First-principles data

Compound & Case & Theory & Remark & Result \\
\hline
cobalt cluster (n = 2) on a bare TaN(100) substrate in the distorted cubic phase & most stable configuration found, no reaction with the surface & r2SCAN+rVV10 & this method missed its lab check; the slab's magnetism may be an artefact; a soft, vacancy-free slab, unlike the real crystal & E_b/n relative to isolated adatoms (positive = attractive) 0.48 eV; adatom detachment energy (one atom, final state an isolated adatom) 0.96 eV; average binding energy per atom of the supported cluster, free-atom reference (positive = bound) 3.35 eV \\
Ag substituting for Si at the (011) twin boundary in C54 TiSi2 & 3.53 solute atoms per nm², with a the shortest axis and c the longest & r2SCAN & - & minimum Ag-Si internuclear distance 2.40 Å; minimum Ag-Ti internuclear distance 2.66 Å; Bader charge on the silver solute -0.63 e; Δδ_n (normal expansion, relative to clean GB) 0.17 Å \\
bare Si0.5Ge0.5(100), with buckled dimers (p(2×2)) & reaction SiCl4 → SiCl3* + Cl*, 1.22 nm² cell & r2SCAN+rVV10 & this method missed its lab check on barriers; a lower path may exist; one random arrangement of the alloy; the saddle covers only part of the step & barrier height measured from the adsorbed state 0.43 eV; transition-state energy referenced to the reactants at infinite separation -0.02 eV \\
amorphous HfO2 surface with OH at an areal density of 6.7 nm⁻² & C atom (bonded to H and 2 N; C-N 1.33 to 1.35 Å) of intact adsorbed 1,2,4-triazole, adsorbed at an areal density of 0.84/nm² & r2SCAN ΔSCF on r2SCAN+rVV10 geometries & not checked against measurements; one small patch, and a learned potential made the glass; less sure, as electrons probably drifted into a level that the hole pulls down & core-level C 1s binding-energy shift (relative to C bonded to H and 2 N in gaseous triazole, 1.32 and 1.36 Å from its heavy neighbours) -0.86 eV; final-state (screening) part of the C 1s shift (relative to C bonded to H and 2 N in gaseous triazole, 1.32 and 1.36 Å from its heavy neighbours) -1.49 eV \\
α-cristobalite SiO2(101) with an F coverage of 4.9 nm⁻² & ligand transfer F* + SiCl2(CH3)2 → Cl* + SiFCl(CH3)2, which hands Cl to a top Si atom (originally bonded to 3 O and 1 F), cell area 1.63 nm² & transition-state theory on r2SCAN+rVV10 & this method missed its lab check on barriers & base-10 logarithm of the forward rate per unoccupied site in s⁻¹, from the gas at 1 Torr, 150 °C -18.3; base-10 logarithm of the forward rate per unoccupied site in s⁻¹, from the gas at 1 Torr, 250 °C -14.7; base-10 logarithm of the forward rate per unoccupied site in s⁻¹, from the gas at 1 Torr, 350 °C -12.2; log10(k/s⁻¹) from the adsorbed state at 150 °C -11.0; log10(k/s⁻¹) from the adsorbed state at 250 °C -6.7; log10(k/s⁻¹) from the adsorbed state at 350 °C -3.7 \\
amorphous SiOCN containing 11 atomic percent hydrogen (modeled as Si40O40N18C10H14) & reaction Si-N + NH3 → Si-NH2 + H-N of one molecule with one Si-N bond, one site chosen for a low-lying TS, bond length 1.8 Å, attacked Si neighbors: 1 O + 2 N + 1 C, leaving N neighbors: 3 Si, angles to the bond: 111°, 131° & r2SCAN on r2SCAN+rVV10 geometries & the same calculation in r2SCAN+rVV10 missed its lab check on reaction energies; the glass is a bond-switching model & net reaction energy E_rxn (reference: molecule in vacuum and empty glass matrix, negative values favorable) -0.39 eV \\
CH3NC(CH3)(O)O adsorbate on Cu(111) & - & r2SCAN+rVV10//rev-vdW-DF2 & the same calculation in rev-vdW-DF2 missed its lab check; some starts fell apart, so it may be short-lived & formation energy referenced to gas-phase CH4, NH3, H2O and H2 4.46 eV \\
gas-phase dissociative ionization e⁻ + Sn(NMe2)4 → Sn(NMe2)3⁺ + NMe2 + 2 e⁻ & - & ωB97M-V//ωB97X-D3(BJ) & not checked against measurements & thermochemical threshold at 0 K 8.70 eV \\